## tetragonal InHF$_2$ (P4/mmm, no. 123), +3% equibiaxial strain in (001)
PBEsol results
volume: 17 Å³/atom

## SnPtS$_2$Se$_2$, ultrathin sheet, biaxial in-plane strain ε = +2.4%
RPBE results
remark: doubtful
mean electron effective mass: 0.56 m_e

## orthorhombic BaPbTi$_2$O$_6$ (Pmm2, no. 25)
PBEsol results
remark: doubtful
mean electron effective mass: 0.67 m_e

## Sb$_2$O$_2$ClBr, ultrathin sheet, +4.8% in-plane uniaxial strain perpendicular to the shortest lattice vector, other dimensions fixed
PBEsol results
remark: doubtful
energy relative to the unstrained cell: 9.370 meV/atom